{"formula": "ZrTiPd", "sg": "P4/nmm", "case": "hafnium atom occupying a zirconium lattice site (Hf_Zr), 1 in 8", "xc": "PET-MAD-S 1.6 (machine-learned potential)", "substitutional energy [eV]": -0.04}
{"formula": "SrGe2", "sg": "R-3m", "case": "arsenic atom occupying a germanium lattice site (As_Ge) (site 1 of 2), 1 in 16", "xc": "HSE06", "remark": "doubtful: it includes the strain energy of another functional's geometry", "substitutional energy [eV]": -0.10}
{"formula": "TaMo3Se7Te", "sg": "P1", "case": "arsenic atom occupying a selenium lattice site (As_Se) (site 1 of 7), 1 in 14", "xc": "optB88-vdW", "remark": "doubtful: it includes the strain energy of another functional's geometry", "substitutional energy [eV]": 1.40}
{"formula": "Bi10Se3", "sg": "R-3m", "case": "tellurium atom occupying a selenium lattice site (Te_Se) (3-fold site), 1 in 12", "xc": "vdW-DF2", "remark": "doubtful: it includes the strain energy of another functional's geometry", "substitutional energy [eV]": 0.24}
{"formula": "Sn3Ge2", "sg": "Cm", "case": "In substituting for Sn (site 6 of 6), 1 in 18", "xc": "PBEsol", "substitutional energy [eV]": 0.07}
{"formula": "La8Bi3Te4Se", "sg": "R-3m", "case": "antimony atom occupying a bismuth lattice site (Sb_Bi), 1 in 6", "xc": "r2SCAN", "substitutional energy [eV]": -0.56}
{"formula": "3R-AgInO2", "case": "zirconium atom occupying an indium lattice site (Zr_In), 1 in 7", "xc": "r²SCAN+SOC", "substitutional energy [eV]": -4.30}
{"formula": "MoN", "sg": "P63/mmc", "case": "tantalum atom occupying a molybdenum lattice site (Ta_Mo) (site 2 of 2), 1 in 16", "xc": "r2SCAN", "substitutional energy [eV]": -1.92}